compound, case, method, remark, result
3-layer WSe2 slab in the AbA-CaC-AcA stacking configuration, "site order: bottom to top, uppercase = anion", r2SCAN+rVV10, not checked against measurements, VB edge position at Γ relative to E_vac on the upper side -5.115 eV; contribution of layer 1 from the bottom to the valence band maximum 25 %; contribution of layer 2 from the bottom to the valence band maximum 57 %; contribution of layer 3 from the bottom to the valence band maximum 18 %; conduction band minimum at 0.53 of the way along Γ–K relative to the top vacuum level -3.766 eV; contribution of layer 1 from the bottom to the conduction band minimum 16 %
AbbA CbA structure of the antiparallel (AP) bilayer with PtSe2 above GaSe, "sites labeled bottom to top, uppercase for anions and lowercase for cations, strained to the same lattice parameter", HSE06 on r2SCAN+rVV10 geometries, not checked against measurements, VB maximum position w.r.t. the vacuum above the slab (at 0.21 of the Γ→K segment) -5.935 eV; contribution of layer 1 from the bottom to the valence band maximum 43 %; contribution of layer 2 from the bottom to the valence band maximum 57 %; CB minimum w.r.t. the vacuum above the top surface (k at 0.48 of Γ→M) -4.185 eV; contribution of layer 1 from the bottom to the conduction band minimum 4 %; contribution of layer 2 from the bottom to the conduction band minimum 96 %
4-layer MoS2 with AbA BcB CbC BcB stacking, "site order: bottom to top, uppercase = anion", rev-vdW-DF2 with spin-orbit coupling, not checked against measurements, VB edge position at Γ relative to E_vac on the upper side -5.568 eV; contribution of layer 1 from the bottom to the valence band maximum 10 %; contribution of layer 2 from the bottom to the valence band maximum 41 %; contribution of layer 3 from the bottom to the valence band maximum 40 %; contribution of layer 4 from the bottom to the valence band maximum 10 %; conduction band minimum at 0.53 of the way along Γ–K relative to the top vacuum level -4.595 eV
4-layer stack of InSe in AbbA BccB CbbC BccB stacking, "site order: bottom to top, uppercase = anion", rev-vdW-DF2, not checked against measurements, Ev vs. top-surface vacuum level -5.656 eV; E_CBM w.r.t. the vacuum above the top surface -5.036 eV
rhombohedral-stacked MoSe2 bilayer in the AbA BcB configuration, "in-plane lattice strained +4% along both axes, site letters run upward, cations lowercase and anions uppercase", rev-vdW-DF2 with spin-orbit coupling, not checked against measurements, VB edge position at Γ relative to E_vac on the upper side -5.164 eV; contribution of layer 1 from the bottom to the valence band maximum 46 %; contribution of layer 2 from the bottom to the valence band maximum 55 %; conduction band minimum at K relative to the top vacuum level -4.638 eV; contribution of layer 1 from the bottom to the conduction band minimum 100 %; contribution of layer 2 from the bottom to the conduction band minimum 0.00 %
CuInP2S6-type monolayer of CuInP2Se6, "relaxed from a polar start, dipole pointing up", HSE06 on r2SCAN+rVV10 geometries, not checked against measurements; another form is lower than the polar one, VB edge position at Γ relative to E_vac on the upper side -6.047 eV; conduction band edge at Γ with respect to the vacuum level above the slab -3.997 eV
bilayer MoSe2 capped with a single layer of WSe2 in an AbA CaC AbA arrangement, "sites labeled bottom to top, uppercase for anions and lowercase for cations, strained to the same lattice parameter", DFT-LDA, not checked against measurements, Ev vs. top-surface vacuum level -5.205 eV; E_CBM w.r.t. the vacuum above the top surface -4.237 eV
bilayer of MoSSe (S-Mo-Se from the bottom) in AbA CaC stacking, "site order: bottom to top, uppercase = anion", rev-vdW-DF2 with spin-orbit coupling, not checked against measurements, VB edge position at Γ relative to E_vac on the upper side -4.682 eV; contribution of layer 1 from the bottom to the valence band maximum 80 %; contribution of layer 2 from the bottom to the valence band maximum 20 %; conduction band minimum at K relative to the top vacuum level -3.853 eV; contribution of layer 1 from the bottom to the conduction band minimum 0.00 %; contribution of layer 2 from the bottom to the conduction band minimum 100 %
AbA CbC configuration of the heterobilayer formed by H-WSTe (bottom-up atomic sequence S/W/Te) over MoSe2, "sites labeled bottom to top, uppercase for anions and lowercase for cations, strained to the same lattice parameter", rev-vdW-DF2, not checked against measurements, Ev vs. top-surface vacuum level -3.899 eV; E_CBM w.r.t. the vacuum above the top surface -3.280 eV
3-layer stack of GaS in AbbA CaaC AccA stacking, "site order: bottom to top, uppercase = anion", r2SCAN+rVV10, not checked against measurements, VB maximum position w.r.t. the vacuum above the slab (at 0.10 of the Γ→K segment) -6.045 eV; contribution of layer 1 from the bottom to the valence band maximum 26 %; contribution of layer 2 from the bottom to the valence band maximum 51 %; contribution of layer 3 from the bottom to the valence band maximum 23 %; CBM at M vs. vacuum (top surface) -3.869 eV; contribution of layer 1 from the bottom to the conduction band minimum 16 %
bilayer of α-In2Se3-type In2S3 (fourfold side down) on α-In2Se3-type In2S3 (fourfold side up) in AcBbA CbBaC stacking, "site order: bottom to top, uppercase = anion", rev-vdW-DF2 with spin-orbit coupling, "not checked against measurements; a layer's own planes slip at some shifts, so it may keep its form only by symmetry", VBM energy at 0.29 of the Γ→M path referenced to the vacuum level above -7.182 eV; contribution of layer 1 from the bottom to the valence band maximum 50 %; contribution of layer 2 from the bottom to the valence band maximum 50 %; conduction band edge at Γ with respect to the vacuum level above the slab -6.298 eV; contribution of layer 1 from the bottom to the conduction band minimum 50 %; contribution of layer 2 from the bottom to the conduction band minimum 50 %
ML Bi2Se3 atop polar ML α-In2Se3, "1×1 on 1×1 supercell, polar layer strained to match, polarization pointing away from Bi2Se3, which sits on the sixfold-coordinated side", rev-vdW-DF2, not checked against measurements, Ev vs. top-surface vacuum level -6.051 eV; E_CBM w.r.t. the vacuum above the top surface -5.644 eV
monolayer of SnS2 stacked on an identically oriented HfS2 monolayer in the AbC AbC arrangement, "sites labeled bottom to top, uppercase for anions and lowercase for cations, strained to the same lattice parameter", HSE06 on r2SCAN+rVV10 geometries, not checked against measurements, VB edge position at Γ relative to E_vac on the upper side -7.082 eV; contribution of layer 1 from the bottom to the valence band maximum 99 %; contribution of layer 2 from the bottom to the valence band maximum 1 %; CBM at M vs. vacuum (top surface) -5.047 eV; contribution of layer 1 from the bottom to the conduction band minimum 67 %; contribution of layer 2 from the bottom to the conduction band minimum 33 %
an SnS-type monolayer of GeSe, "at +4% strain along the armchair axis with the other axis held, relaxed from a polar start", DFT (r2SCAN), not checked against measurements, Ev vs. top-surface vacuum level -5.288 eV; E_CBM w.r.t. the vacuum above the top surface -3.329 eV
"two-layer MoSe2/WSSe heterostack (bottom to top: MoSe2, then S-W-Se, on sites AbA CaC)", "sites labeled bottom to top, uppercase for anions and lowercase for cations, strained to the same lattice parameter", rev-vdW-DF2, not checked against measurements, Ev vs. top-surface vacuum level -4.717 eV; E_CBM w.r.t. the vacuum above the top surface -3.669 eV
bilayer HfS2 with parallel AbC AbC stacking, "site order: bottom to top, uppercase = anion", rev-vdW-DF2 with spin-orbit coupling, not checked against measurements, VB edge position at Γ relative to E_vac on the upper side -6.418 eV; contribution of layer 1 from the bottom to the valence band maximum 50 %; contribution of layer 2 from the bottom to the valence band maximum 50 %; CBM at M vs. vacuum (top surface) -5.386 eV; contribution of layer 1 from the bottom to the conduction band minimum 50 %; contribution of layer 2 from the bottom to the conduction band minimum 50 %
parallel two-layer stack with ZrS2 (AbC) below and HfS2 (BcA) above, "sites labeled bottom to top, uppercase for anions and lowercase for cations, strained to the same lattice parameter", optB86b-vdW, not checked against measurements, Ev vs. top-surface vacuum level -6.479 eV; E_CBM w.r.t. the vacuum above the top surface -5.519 eV
a bilayer of α-In2Se3-type Ga2S3 (fourfold side down) on α-In2Se3-type Ga2S3 (fourfold side up) in AcBbA CbBaC stacking, "sites lettered from the bottom, anions in capitals", rev-vdW-DF2, not checked against measurements, Ev vs. top-surface vacuum level -6.956 eV; E_CBM w.r.t. the vacuum above the top surface -5.469 eV
parallel bilayer of PtS2 on H-MoTe2 in AbA CaB stacking, "sites labeled bottom to top, uppercase for anions and lowercase for cations, strained to the same lattice parameter", rev-vdW-DF2 with spin-orbit coupling, not checked against measurements, VBM at K relative to the vacuum level above -5.246 eV; contribution of layer 1 from the bottom to the valence band maximum 98 %; contribution of layer 2 from the bottom to the valence band maximum 2 %; conduction band minimum at 0.70 of the way along Γ–K relative to the top vacuum level -4.818 eV; contribution of layer 1 from the bottom to the conduction band minimum 7 %; contribution of layer 2 from the bottom to the conduction band minimum 93 %
bilayer of α-In2Se3-type Ga2Se3 (fourfold side down) on α-In2Se3-type Ga2Se3 (fourfold side up) in AcBbA CbBaC stacking, "site order: bottom to top, uppercase = anion", HSE06 on r2SCAN+rVV10 geometries, not checked against measurements, VBM energy at 0.32 of the Γ→M path referenced to the vacuum level above -6.623 eV; contribution of layer 1 from the bottom to the valence band maximum 50 %; contribution of layer 2 from the bottom to the valence band maximum 50 %; conduction band edge at Γ with respect to the vacuum level above the slab -4.972 eV; contribution of layer 1 from the bottom to the conduction band minimum 50 %; contribution of layer 2 from the bottom to the conduction band minimum 50 %
"stack of MoS2, WS2 and WS2 (bottom to top) in AbA BcB AbA stacking", "sites labeled bottom to top, uppercase for anions and lowercase for cations, strained to the same lattice parameter", optB86b-vdW, not checked against measurements, Ev vs. top-surface vacuum level -5.382 eV; E_CBM w.r.t. the vacuum above the top surface -4.343 eV
bilayer of GaSe-type Ga2SSe (Se-Ga-Ga-S from the bottom) on H-MoTe2 in AbA BaaB stacking, "sites labeled bottom to top, uppercase for anions and lowercase for cations, strained to the same lattice parameter", HSE06 on r2SCAN+rVV10 geometries, not checked against measurements, VBM at K relative to the vacuum level above -5.466 eV; contribution of layer 1 from the bottom to the valence band maximum 100 %; contribution of layer 2 from the bottom to the valence band maximum 0.00 %; conduction band minimum at K relative to the top vacuum level -4.118 eV; contribution of layer 1 from the bottom to the conduction band minimum 100 %; contribution of layer 2 from the bottom to the conduction band minimum 0.00 %
"WSSe on WSe2 (bilayer, AbA CbC, S-W-Se bottom to top)", "sites labeled bottom to top, uppercase for anions and lowercase for cations, strained to the same lattice parameter", rev-vdW-DF2, not checked against measurements, Ev vs. top-surface vacuum level -4.657 eV; E_CBM w.r.t. the vacuum above the top surface -3.691 eV
"Janus H-WSTe monolayer (S-W-Te, Te facing up) on a single WSe2 layer in AbA CaC registry", "sites labeled bottom to top, uppercase for anions and lowercase for cations, strained to the same lattice parameter", HSE06 on r2SCAN+rVV10 geometries, not checked against measurements, VB edge position at Γ relative to E_vac on the upper side -3.881 eV; contribution of layer 1 from the bottom to the valence band maximum 65 %; contribution of layer 2 from the bottom to the valence band maximum 35 %; conduction band minimum at 0.56 of the way along Γ–K relative to the top vacuum level -2.852 eV; contribution of layer 1 from the bottom to the conduction band minimum 2 %; contribution of layer 2 from the bottom to the conduction band minimum 98 %